DFT results

gas-phase dissociative ionization e⁻ + GaCl2(OiPr) → GaCl(OiPr) + Cl⁺ + 2 e⁻ by B2GP-PLYP-D3(BJ)//ωB97X-D3(BJ) (remark: not checked against measurements) → thermochemical threshold energy at 0 K 17.09 eV
InGaZnO4 (amorphous, initially bare) after O → S substitution at 6.0 nm⁻², 1.16 nm² supercell by r2SCAN+rVV10 (remark: a rebuilt layer, which a real surface needn't reach; one patch of a glass that a learned potential made) → number of broken back bonds in the cell 1
gas-phase dissociative ionization e⁻ + SnH2Et → SnHEt⁺ + H + 2 e⁻ by ωB97M-V//ωB97X-D3(BJ) (remark: not checked against measurements) → thermochemical threshold energy at 0 K 9.87 eV
2×1 reconstruction of Si(100) with one H at each end of every dimer, ordered monolayer of the alkene C12H7F17 (Si-H* + R-CH=CH2 → Si-CH2CH2R*, R = 1H,1H,2H,2H-perfluorodecyl), areal density 2.26 nm⁻², 2-molecule supercell by BEEF-vdW on rev-vdW-DF2 geometries (remark: this kind of calculation missed its lab check; such changes were mostly too negative) → change in work function on coating (the step in the vacuum level, with no band bending) -0.08 eV
amorphous mixed oxide of indium, gallium and zinc in the atomic proportions 1:2:1, Zn atom (bonded to 3 O; to 4 O without the defect; 2.06 Å from the defect) at an O vacancy holding two H (charge +2; as one H on metal and a hydroxyl; the missing O was bonded to 1 Ga and 3 Zn; nearest metals Zn at 1.8 Å, Zn at 1.9 Å, Zn at 2.1 Å, Ga at 2.4 Å and In at 3.4 Å) by LAK on r2SCAN geometries (remark: such values missed their lab check; a learned potential made the glass; the sign means little, as η is near 1) → quadrupole coupling C_Q of ⁶⁷Zn 40.6 MHz
Hf0.5Zr0.5O2 (polar orthorhombic Pca2₁) doped with Gd on 6.25% of the cation sublattice and charge-balanced by vacancies on 1.56% of O sites, epitaxial constraint: polar phase (001), biaxial strain -3%, orientation of lowest energy for this phase, 1 SQS, Hf15Zr15Gd2O63 by r2SCAN+rVV10 (remark: not checked against measurements) → shortest edge of the pseudocubic cell 4.906 Å, middle edge of the pseudocubic cell 5.111 Å, longest edge of the pseudocubic cell 5.329 Å
a-HfO2/a-InGaZn4O7 interface with a nearby oxygen vacancy, 4.0 Å deep in the a-InGaZn4O7 layer measured from interface 2, bonded to 1 Ga and 2 Zn by DFT (r2SCAN) (remark: one site in one model; shallow levels aren't counted; includes a wider rearrangement of the stack; a lower structure may be missing) → stable charge across the gap of amorphous InGaZn4O7 2 e
the reaction SiH3SiH2* → SiH3* + SiH2* on Mo(111) by optB88-vdW//rev-vdW-DF2 (remark: not checked against measurements) → reaction energy (each species adsorbed separately) -1.75 eV
gaseous TiMe by r2SCAN-D4//PBE0-D3(BJ) → energy of the broken-symmetry doublet relative to the quartet 46.0 kJ/mol
amorphous SiO2 with 4.1 OH/nm², reaction O-H* + Ru(C6H6)(chd) → O-Ru(C6H6)(chd·H)* (Ru(C6H6)(chd) = (benzene)(1,3-cyclohexadiene)ruthenium) at a full inhibitor layer of acetic acid (bound by AcOH + OH* → C2H3O2* + H2O; 3.4 per nm²), surface cell area 1.45 nm² by optB88-vdW//r2SCAN+rVV10 (remark: not checked against measurements; a spectator ligand has slipped on or left its metal; one patch of a glass that a learned potential made; the slab has a lower form) → transition-state energy (relative to the separated reactants) 1.52 eV, activation barrier (from the adsorbed state) 2.48 eV, shift of the transition-state energy by the inhibitor (inhibited less uninhibited surface, each at its best site) 2.04 eV, reaction energy (from the separated reactants to the adsorbed products) 0.26 eV
hydroxyl-covered monoclinic HfO2(-111) with OH densities of 2.3 nm⁻² (terminal) and 2.3 nm⁻² (bridging), surface O atom (bonded to H and Hf, and to Al of the adsorbate; donating an H bond to O; level with the adsorbate-free surface's top heavy atom) beside intact adsorbed AlMe2Cl, adsorbed at a surface density of 0.76 × 10¹⁴ per cm² by r2SCAN+rVV10 → bond length O-H 0.97 Å, bond length O-Hf 2.15 Å, bond length O-Al (to the adsorbate) 1.82 Å, hydrogen-bond length from H to its acceptor (donated to O) 1.89 Å
single interstitial Ga atom in a-WN, relaxed from the largest voids, site-averaged by DFT (r2SCAN) (remark: a learned potential made the glass) → Bader charge of Ga (at rest) 0.92 e, Bader volume of Ga (at rest) 11.4 Å³, magnetic moment of Ga (at rest) 0.0 μB, distance from Ga to its nearest atom (at rest) 2.01 Å
reaction of [B(OH)3] with C6H8O7 in water to give [B(C6H6O7)(OH)(H2O)] and H2O, ligand, in any protonation state: citrate by PBE0-D3(BJ)/SMD//B3LYP-D4 with 12 explicit outer waters (remark: not checked against measurements, and ωB97M-V/SMD's mean absolute error on binding constants is 1.8 log units) → log10 of the equilibrium constant at 25 °C 2.3
AlN, B incorporated on the Al sublattice (BAl) by DD-RSH-CAM → distance from the B atom to its nearest neighbour, N (charge +2) 1.49 Å, displacement of the B atom from the lattice site (charge +2) 0.33 Å, distance from the B atom to its nearest neighbour, N (charge 0) 1.66 Å, displacement of the B atom from the lattice site (charge 0) 0.03 Å
ZnO, Bi incorporated on the Zn sublattice (BiZn), lowest-energy configuration for each charge state by HSEsol (remark: not checked against measurements) → relaxation volume (charge +1, Fermi level at the valence band top) 14.3 Å³, relaxation volume (charge +1, Fermi level at the conduction band bottom) 16.7 Å³, slope of the formation energy with tensile biaxial strain in the (001) plane (charge +1, Fermi level at the valence band top) -159 meV/%, slope of the formation energy with tensile strain under uniaxial stress along [100] (charge +1, Fermi level at the valence band top) -44 meV/%
elementary step SiCl2N(CH3)2(ad) → N(CH3)2(ad) + SiCl2(ad) on TiSi(210) terminated by Si atoms (axis order b < c < a) by harmonic transition-state theory on rev-vdW-DF2 (remark: this method missed its lab check on barriers) → log10 of the forward rate constant in s⁻¹ (200 °C) 6.4, log10 of the forward rate constant in s⁻¹ (300 °C) 7.7, log10 of the forward rate constant in s⁻¹ (400 °C) 8.6, log10 of the backward rate constant in s⁻¹ (300 °C, per site at unit coverages) 10.2
clean Pt(111), reaction SiMe2(NMe2)2 → C6H17N2Si* + H* (by C-H scission; SiMe2(NMe2)2 = bis(dimethylamino)dimethylsilane), 1.07 nm² supercell, gas pressure 10 Pa by transition-state theory on r2SCAN+rVV10 (remark: this method missed its lab check on sticking probabilities; its electronic state is in doubt) → Arrhenius activation energy of the reaction from the adsorbed state (250 °C) 0.49 eV, log10 of the prefactor of the reaction from the adsorbed state in s⁻¹ (250 °C) 12.4, log10 of the rate constant of the reaction from the adsorbed state in s⁻¹ (250 °C) 7.7, log10 of the reverse rate constant in s⁻¹ (250 °C) 3.8, log10 of the reaction probability per collision (250 °C) 0.0
gas-phase dissociative electron attachment e⁻ + Si(nPr)F3 → Si(nPr)F2 + F⁻ by PBE0-D3(BJ)//ωB97X-D3(BJ) (remark: not checked against measurements) → thermochemical threshold energy at 0 K 3.56 eV
Au (Fm-3m) by DFT (PBEsol) (remark: not checked against measurements) → ballistic conductance per area (across the (001) plane) 0.881 ×10¹⁵ S/m², ballistic conductance per area (across the (110) plane) 0.917 ×10¹⁵ S/m², ballistic conductance per area (across the (111) plane) 0.854 ×10¹⁵ S/m², ballistic conductance per area (mean over all planes) 0.896 ×10¹⁵ S/m²
titanium-doped HfO2 in the polar Pca2_1 phase, Ti on 6.25% of cation sites, (001)-oriented film at -2% epitaxial strain, biaxial, one Hf30Ti2O64 special quasirandom structure, uniform switching in which polar layers become spacers and vice versa by r2SCAN+rVV10 → volume per cation site (at the transition state) 31.94 Å³, calculated band gap (at the transition state) 3.5 eV
gaseous ZnH(SMe), name: hydrido(methanethiolato)zinc by PBE0-D3(BJ)//ωB97X-D3(BJ) (remark: not checked against measurements) → vertical ionization energy 8.83 eV, adiabatic ionization energy 8.66 eV, adiabatic electron affinity 0.19 eV, anion vertical detachment energy 1.02 eV
amorphous mixed oxide of indium, gallium and zinc in the atomic proportions 3:1:1, H atom (of a hydroxyl; nearest O at 0.977 and 2.17 Å; its O has In at 2.28 Å (which has 6 O), In at 2.30 Å (6 O), In at 2.31 Å (6 O)) at interstitial H (charge +1; as a hydroxyl; nearest metals In at 2.6 Å, Zn at 2.7 Å, In at 2.7 Å, Ga at 2.7 Å and In at 2.8 Å) by HSE06 on r2SCAN geometries (remark: such values missed their lab check, which had only other elements; a learned potential made the glass) → quadrupole coupling C_Q of ²H 0.266 MHz, field-gradient asymmetry η 0.03
gaseous BMe3(NMe3), name: trimethyl(trimethylamine)boron by ωB97M-V//ωB97X-D3(BJ) → change in the cation's energy on relaxing from the neutral's geometry -1.17 eV
ZrO2 in the tetragonal P42/nmc structure with Y replacing 6.25% of the cations, charge-balanced by vacancies on 1.56% of the O sites, epitaxial constraint: polar phase (001), biaxial strain -1%, orientation of lowest energy for this phase, 1 SQS, Zr30Y2O63 by DFT-LDA (remark: not checked against measurements) → mean optical permittivity 5.49